First-principles data

Crystal & Space group & System & Method & Remark & Result \\
\hline
Zn3Pt3PdMn & Pmmm & - & PET-OMat-S (machine-learned potential) & - & bulk modulus 161 GPa \\
Ta3Mo2 & I4/mmm & (110) surface, 6.8 Å film & N12 & doubtful: it includes the strain energy of another functional's geometry & surface energy 3.0 J/m2 \\